Calculated properties

TeS2 (Pbcn) | r2SCAN+rVV10 | splitting of the top two valence bands 0.00 eV
C24H16Mo3N4O9 (C2) | r2SCAN+rVV10 | splitting of the top two valence bands 0.16 eV
LaSbF8 (P21/m) | r²SCAN | splitting of the top two valence bands 0.00 eV
SnAuYTe3 (Pnma) | r2SCAN+rVV10 | splitting of the top two valence bands 0.11 eV
Rb2GeS3 (C2/m) | r2SCAN+rVV10 | splitting of the top two valence bands 0.00 eV
NH3SO3 (Pbca) | r2SCAN+rVV10 | splitting of the top two valence bands 0.00 eV
C13H14O3S (P-1) | r2SCAN+rVV10 | splitting of the top two valence bands 0.06 eV
CaYCuS3 (Pnma) | r²SCAN | splitting of the top two valence bands 0.08 eV
NaSbTeSe (R3m) | r2SCAN+rVV10 | splitting of the top two valence bands 0.65 eV
Rb3BiP2O8 (P-3m1) | r²SCAN | splitting of the top two valence bands 0.23 eV
RhAg2TlF8 (P2/m) | r²SCAN | splitting of the top two valence bands 0.14 eV
TlFrO (C2/m) | r2SCAN+rVV10 | splitting of the top two valence bands 0.59 eV
Cd2Cs2Te2Se (C2/m) | r2SCAN+rVV10 | splitting of the top two valence bands 0.17 eV
KAs2Se4 (P-1) | r2SCAN+rVV10 | splitting of the top two valence bands 0.32 eV
Hg3AsS4Cl (P63mc) | r²SCAN | splitting of the top two valence bands 0.42 eV
C7H10CuF6NS2 (C2/c) | r2SCAN+rVV10 | splitting of the top two valence bands 0.00 eV
SrBa2S3 (P-3m1) | r2SCAN+rVV10 | splitting of the top two valence bands 0.00 eV
K2PO4 (P21/c) | r²SCAN | splitting of the top two valence bands 0.00 eV
Tl2Hg3S4 (C2/c) | r2SCAN+rVV10 | splitting of the top two valence bands 0.00 eV
LiK2GeCl5 (Cmc21) | r2SCAN+rVV10 | splitting of the top two valence bands 0.13 eV
C13H16N2O3 (P-1) | r2SCAN+rVV10 | splitting of the top two valence bands 0.18 eV
CaK3HAs2O8 (C2/m) | r²SCAN | splitting of the top two valence bands 0.04 eV
PaLaCa2Se6 (R3) | r2SCAN+rVV10 | splitting of the top two valence bands 0.01 eV
InTmTl2Br6 (R3) | r2SCAN+rVV10 | splitting of the top two valence bands 0.93 eV
AlBiTeCl4 (I-4) | r2SCAN+rVV10 | splitting of the top two valence bands 0.00 eV
HgRa2F6 (Immm) | r²SCAN | splitting of the top two valence bands 0.00 eV
MgBr2 (R-3m) | r2SCAN+rVV10 | splitting of the top two valence bands 0.07 eV
CaCuScSeS2 (Cmcm) | r²SCAN | splitting of the top two valence bands 0.00 eV
RbLi2N3H6 (Cmcm) | r2SCAN+rVV10 | splitting of the top two valence bands 0.17 eV
C14H19BrO4 (P21) | r2SCAN+rVV10 | splitting of the top two valence bands 0.00 eV
NaH2PO4·H2O (Pna21) | r²SCAN | splitting of the top two valence bands 0.00 eV
IrNaCs2H6 (P-3m1) | r²SCAN | splitting of the top two valence bands 0.00 eV